Computed values

formula & space group & case & measured & functional & remark & maximum zone-center phonon frequency (no LO-TO splitting) [cm^-1] \\
\hline
AlCa3O & #221 & uniaxial strain ∥ [110]: -0.5% & - & r2SCAN & doubtful: the k-mesh, or the interpolation on it, may be too coarse; without LO-TO splitting & 292 \\
diamond (carbon) & - & uniaxial strain ∥ [110]: -0.5% & unstrained C (diamond, Fd-3m): highest zone-centre phonon 1332 cm⁻¹ (single crystal, T2g, Raman) & r2SCAN & without LO-TO splitting & 1336 \\
Sb4Se3 & #166 & +2% uniaxial deformation along [1-100], cell otherwise fixed & - & rVV10 & without LO-TO splitting & 178 \\
Ni2TiGe & #194 & - & - & MACE-MPA-0 (machine-learned potential) & without LO-TO splitting & 263 \\
Co4NiNb & #216 & - & - & PBEsol & without LO-TO splitting & 420 \\
Ta6O & #12 & (001) biaxial strain, ε = +2.4% & - & SevenNet-0 (machine-learned potential) & without LO-TO splitting & 344 \\
GaIn5As2Sb4 & #156 & - & - & PBEsol & without LO-TO splitting & 237 \\
Hg3Zn3SeTe5 & #25 & - & - & Stillinger-Weber (force field) & without LO-TO splitting & 291 \\
SnHfO3 & R3m & - & - & PBEsol & without LO-TO splitting & 597 \\
AlCo2Sc & #225 & - & - & HSE06 & doubtful: the run may have ended in a false, metastable or unconverged electronic or spin state; without LO-TO splitting & 338 \\
hafnium trialuminide (HfAl3) & #221 & at a pressure of 12 GPa & - & HSE06 & without LO-TO splitting & 371 \\
MoSeTe & #164 & - & - & rVV10 & without LO-TO splitting & 271 \\